{"formula": "amorphous InGaZnO4 (cooled at 3 K/ps)", "case": "Zn atom (bonded to 4 O and 1 H; to 4 O without the defect; 1.69 Å from the defect) at interstitial H (charge -1; as H on metal; nearest metals Zn at 1.6 Å, Zn at 1.7 Å, Ga at 2.7 Å, In at 2.9 Å and In at 3.3 Å)", "xc": "r²SCAN", "remark": "such values missed their lab check; a learned potential made the glass; usually not the lowest form at this charge", "⁶⁷Zn quadrupolar coupling constant C_Q [MHz]": 19.6, "electric field gradient asymmetry parameter": 0.33}
{"formula": "a-In–Ga–Zn–O with cation ratio In:Ga:Zn = 1:3:2", "case": "Zn atom (bonded to 4 O at 1.88 to 2.27 Å), quenched structure 2, no defects", "xc": "HSE06 on r²SCAN geometries", "remark": "such values missed their lab check; a learned potential made the glass", "⁶⁷Zn quadrupolar coupling constant C_Q [MHz]": 49.8}
{"formula": "a-In–Ga–Zn–O with cation ratio In:Ga:Zn = 1:1:4", "case": "Zn atom (bonded to 4 O and 1 H; to 5 O without the defect; 1.77 Å from the defect) at an O vacancy holding one H (charge -1; as H on metal; the missing O was bonded to 4 Zn; nearest metals Zn at 1.9 Å, Zn at 2.1 Å, Zn at 2.1 Å, Zn at 2.8 Å and Zn at 3.0 Å)", "xc": "r²SCAN", "remark": "such values missed their lab check; a learned potential made the glass; it may ionize in a larger cell; metals trap two of the electrons, and in HSE06 such forms are almost never as stable as charge +1", "⁶⁷Zn quadrupolar coupling constant C_Q [MHz]": -13.7, "electric field gradient asymmetry parameter": 0.30}
{"formula": "amorphous In-Zn oxide (In:Zn = 1:2)", "case": "Zn atom (bonded to 4 O; 2.52 Å from the defect) (the lower in coupling of 2 such) at interstitial H (charge -1; as a hydroxyl; nearest metals Zn at 2.5 Å, Zn at 2.5 Å, In at 2.5 Å, Zn at 2.6 Å and Zn at 2.8 Å)", "xc": "LAK on r²SCAN geometries", "remark": "such values missed their lab check; a learned potential made the glass; metals trap two of the electrons, and in HSE06 such forms are almost never as stable as charge +1", "⁶⁷Zn quadrupolar coupling constant C_Q [MHz]": -30.3}
{"formula": "amorphous In-Ga-Zn oxide (In:Ga:Zn = 3:1:1)", "case": "Zn atom (bonded to 4 O; 3.43 Å from the defect) at an O vacancy (charge 0; the missing O was bonded to 2 In and 1 Zn; nearest metals In at 1.7 Å, Zn at 1.8 Å, In at 1.9 Å, In at 3.3 Å and Zn at 3.3 Å)", "xc": "HSE06 on r²SCAN geometries", "remark": "such values missed their lab check; a learned potential made the glass; it may ionize in a larger cell; includes a lasting rearrangement of the glass", "⁶⁷Zn quadrupolar coupling constant C_Q [MHz]": 32.1}
{"formula": "a-In–Ga–Zn–O with cation ratio In:Ga:Zn = 2:1:1", "case": "Zn atom (bonded to 4 O at 1.93 to 1.99 Å), quenched structure 1, no defects", "xc": "r²SCAN with semicore states", "remark": "such values missed their lab check; a learned potential made the glass", "⁶⁷Zn quadrupolar coupling constant C_Q [MHz]": 15.2}
{"formula": "a-In–Ga–Zn–O with cation ratio In:Ga:Zn = 10:1:1", "case": "Zn atom (bonded to 4 O; 2.52 Å from the defect) at interstitial H (charge -1; as a hydroxyl; nearest metals Zn at 2.5 Å, In at 2.6 Å, In at 2.7 Å, In at 3.4 Å and In at 3.6 Å)", "xc": "r²SCAN", "remark": "such values missed their lab check; a learned potential made the glass; it may ionize in a larger cell; metals trap two of the electrons, and in HSE06 such forms are almost never as stable as charge +1; includes a lasting rearrangement of the glass; the sign means little, as η is near 1", "⁶⁷Zn quadrupolar coupling constant C_Q [MHz]": -18.3, "electric field gradient asymmetry parameter": 0.91}
{"formula": "a-InZnO (In:Zn = 1:3)", "case": "Zn atom (bonded to 4 O; 3.10 Å from the defect) at an O vacancy holding two H (charge +2; as one H on metal and a hydroxyl; the missing O was bonded to 2 In and 2 Zn; nearest metals Zn at 1.8 Å, Zn at 2.3 Å, In at 2.5 Å, In at 2.6 Å and Zn at 2.8 Å)", "xc": "LAK on r²SCAN geometries", "remark": "such values missed their lab check; a learned potential made the glass", "⁶⁷Zn quadrupolar coupling constant C_Q [MHz]": 17.2}
{"formula": "a-In–Ga–Zn–O with cation ratio In:Ga:Zn = 2:1:2", "case": "Zn atom (bonded to 4 O; 3.12 Å from the defect) at interstitial H (charge -1; as a hydroxyl; nearest metals Ga at 2.5 Å, Ga at 2.6 Å, Zn at 2.7 Å, Zn at 2.7 Å and Zn at 3.0 Å)", "xc": "HSE06 on r²SCAN geometries", "remark": "such values missed their lab check; a learned potential made the glass; it may ionize in a larger cell; metals trap two of the electrons, and in HSE06 such forms are almost never as stable as charge +1; includes a lasting rearrangement of the glass", "⁶⁷Zn quadrupolar coupling constant C_Q [MHz]": 23.6}
{"formula": "a-In–Ga–Zn–O with cation ratio In:Ga:Zn = 5:1:3", "case": "Zn atom (bonded to 5 O; 3.95 Å from the defect) at an O vacancy holding one H (charge -1; as H on metal; the missing O was bonded to 1 Ga and 2 Zn; nearest metals Zn at 2.0 Å, Zn at 2.0 Å, Ga at 2.1 Å, In at 2.6 Å and Ga at 3.3 Å)", "xc": "r²SCAN", "remark": "such values missed their lab check; a learned potential made the glass; metals trap two of the electrons, and in HSE06 such forms are almost never as stable as charge +1", "⁶⁷Zn quadrupolar coupling constant C_Q [MHz]": 14.3, "electric field gradient asymmetry parameter": 0.04}
{"formula": "a-GaZnO (Ga:Zn = 1:1)", "case": "Zn atom (bonded to 5 O; 2.99 Å from the defect) at an O vacancy (charge +2; the missing O was bonded to 2 Ga and 2 Zn; nearest metals Ga at 2.5 Å, Zn at 2.6 Å, Zn at 3.0 Å, Ga at 3.1 Å and Zn at 3.1 Å)", "xc": "LAK on r²SCAN geometries", "remark": "such values missed their lab check; a learned potential made the glass", "⁶⁷Zn quadrupolar coupling constant C_Q [MHz]": -15.0}
{"formula": "a-In–Ga–Zn–O with cation ratio In:Ga:Zn = 1:3:6", "case": "Zn atom (bonded to 4 O; 2.41 Å from the defect) at interstitial H (charge +1; as a hydroxyl; nearest metals Zn at 2.2 Å, Zn at 2.4 Å, Zn at 2.4 Å, Ga at 2.6 Å and Zn at 2.8 Å)", "xc": "LAK on r²SCAN geometries", "remark": "such values missed their lab check; a learned potential made the glass; includes a lasting rearrangement of the glass", "⁶⁷Zn quadrupolar coupling constant C_Q [MHz]": 15.0}
{"formula": "a-In–Ga–Zn–O with cation ratio In:Ga:Zn = 2:1:3", "case": "Zn atom (bonded to 5 O at 1.94 to 2.24 Å), quenched structure 2, no defects", "xc": "LAK on r²SCAN geometries", "remark": "such values missed their lab check; a learned potential made the glass; the sign means little, as η is near 1", "⁶⁷Zn quadrupolar coupling constant C_Q [MHz]": 15.0}
{"formula": "a-In–Ga–Zn–O with cation ratio In:Ga:Zn = 3:2:1", "case": "Zn atom (bonded to 5 O; 3.61 Å from the defect) at an O vacancy holding one H (charge -1; as H on metal; the missing O was bonded to 3 In and 1 Ga; nearest metals Ga at 2.0 Å, In at 2.3 Å, In at 2.3 Å, In at 2.8 Å and Zn at 3.5 Å)", "xc": "HSE06 on r²SCAN geometries", "remark": "such values missed their lab check; a learned potential made the glass; it may ionize in a larger cell; metals trap two of the electrons, and in HSE06 such forms are almost never as stable as charge +1; includes a lasting rearrangement of the glass", "⁶⁷Zn quadrupolar coupling constant C_Q [MHz]": 29.5}
{"formula": "a-In–Ga–Zn–O with cation ratio In:Ga:Zn = 1:2:1", "case": "Zn atom (bonded to 4 O at 1.93 to 2.10 Å), quenched structure 3, no defects", "xc": "r²SCAN", "remark": "such values missed their lab check; a learned potential made the glass", "⁶⁷Zn quadrupolar coupling constant C_Q [MHz]": 21.1, "electric field gradient asymmetry parameter": 0.61}
{"formula": "amorphous In-Ga-Zn oxide (In:Ga:Zn = 2:3:1)", "case": "Zn atom (bonded to 4 O; 3.77 Å from the defect) at an O vacancy (charge 0; the missing O was bonded to 1 In and 3 Ga; nearest metals In at 1.8 Å, Ga at 2.0 Å, Ga at 2.3 Å, Ga at 2.3 Å and Zn at 3.5 Å)", "xc": "HSE06 on r²SCAN geometries", "remark": "such values missed their lab check; a learned potential made the glass", "⁶⁷Zn quadrupolar coupling constant C_Q [MHz]": -28.9}
{"formula": "a-GaZnO (Ga:Zn = 1:5)", "case": "Zn atom (bonded to 4 O; 3.18 Å from the defect) at interstitial H (charge +1; as a hydroxyl; nearest metals Zn at 2.3 Å, Zn at 2.4 Å, Zn at 2.5 Å, Zn at 2.7 Å and Zn at 2.7 Å)", "xc": "r²SCAN", "remark": "such values missed their lab check; a learned potential made the glass; includes a lasting rearrangement of the glass", "⁶⁷Zn quadrupolar coupling constant C_Q [MHz]": 16.0, "electric field gradient asymmetry parameter": 0.40}
{"formula": "amorphous Ga-Zn oxide (Ga:Zn = 1:2)", "case": "Zn atom (bonded to 4 O; 3.14 Å from the defect) at interstitial H (charge -1; as a hydroxyl; nearest metals Ga at 2.3 Å, Ga at 2.5 Å, Ga at 2.6 Å, Zn at 3.1 Å and Zn at 3.1 Å)", "xc": "LAK on r²SCAN geometries", "remark": "such values missed their lab check; a learned potential made the glass; metals trap two of the electrons, and in HSE06 such forms are almost never as stable as charge +1", "⁶⁷Zn quadrupolar coupling constant C_Q [MHz]": -15.9}
{"formula": "a-InZnO (In:Zn = 1:1)", "case": "Zn atom (neighbours O at 1.95, 1.99 and 2.05 Å; H at 1.64 Å; nearest metal In at 2.87 Å; 1.64 Å from the defect) at interstitial H (charge -1; as H on metal; nearest metals Zn at 1.6 Å, In at 2.1 Å, In at 2.3 Å, Zn at 2.6 Å and Zn at 3.1 Å)", "xc": "HSE06 on r²SCAN geometries", "remark": "such values missed their lab check; a learned potential made the glass; usually not the lowest form at this charge; includes a lasting rearrangement of the glass", "⁶⁷Zn quadrupolar coupling constant C_Q [MHz]": 18.2, "electric field gradient asymmetry parameter": 0.76}
{"formula": "a-In–Ga–Zn–O with cation ratio In:Ga:Zn = 1:1:2", "case": "Zn atom (bonded to 4 O; 2.57 Å from the defect) at interstitial H (charge +1; as a hydroxyl; nearest metals Ga at 2.5 Å, Zn at 2.6 Å, Zn at 2.6 Å, Ga at 2.7 Å and In at 2.7 Å)", "xc": "LAK on r²SCAN geometries", "remark": "such values missed their lab check; a learned potential made the glass; the sign means little, as η is near 1", "⁶⁷Zn quadrupolar coupling constant C_Q [MHz]": 12.7}
{"formula": "amorphous Ga-Zn oxide (Ga:Zn = 5:1)", "case": "Zn atom (bonded to 4 O and 1 H; to 5 O without the defect; 1.93 Å from the defect) at an O vacancy holding one H (charge -1; as H on metal; the missing O was bonded to 2 Ga and 2 Zn; nearest metals Ga at 1.4 Å, Ga at 1.7 Å, Ga at 2.1 Å, Ga at 3.0 Å and Ga at 3.6 Å)", "xc": "LAK on r²SCAN geometries", "remark": "such values missed their lab check; a learned potential made the glass; metals trap two of the electrons, and in HSE06 such forms are almost never as stable as charge +1", "⁶⁷Zn quadrupolar coupling constant C_Q [MHz]": -12.2}
{"formula": "a-In–Ga–Zn–O with cation ratio In:Ga:Zn = 5:1:6", "case": "Zn atom (bonded to 4 O; 2.25 Å from the defect) at an O vacancy (charge +2; the missing O was bonded to 2 In and 2 Zn; nearest metals In at 2.2 Å, Zn at 2.2 Å, Zn at 2.2 Å, In at 2.3 Å and Zn at 3.6 Å)", "xc": "LAK on r²SCAN geometries", "remark": "such values missed their lab check; a learned potential made the glass; includes a lasting rearrangement of the glass", "⁶⁷Zn quadrupolar coupling constant C_Q [MHz]": 21.4}
{"formula": "a-In–Ga–Zn–O with cation ratio In:Ga:Zn = 4:2:3", "case": "Zn atom (bonded to 4 O; 2.80 Å from the defect) at interstitial H (charge +1; as a hydroxyl; nearest metals Zn at 2.4 Å, Zn at 2.5 Å, Ga at 2.6 Å, In at 2.7 Å and In at 2.8 Å)", "xc": "HSE06 on r²SCAN geometries", "remark": "such values missed their lab check; a learned potential made the glass", "⁶⁷Zn quadrupolar coupling constant C_Q [MHz]": 13.7}